RPBE on r2SCAN geometries predicts that an B atom occupying an Ni site in amorphous Ni₅₀Zr₅₀ (averaged over the different sites) (remark: not checked against measurements; a learned potential made the glass; only 2 sites gave a value; sites were chosen for an easy hop of the host's atom) has a binding energy with an adjacent nickel vacancy, positive when binding is favorable of 0.11 eV and a barrier to jump into a neighbouring Ni vacancy of 1.04 eV.

PBEsol on r2SCAN geometries gives an Bi atom occupying an Ni site in amorphous Ni₅₅W₄₅ (averaged over the different sites) (remark: not checked against measurements; a learned potential made the glass; only 1 site gave a value; sites were chosen for an easy hop of the host's atom) a binding energy with an adjacent nickel vacancy, positive when binding is favorable of -0.19 eV.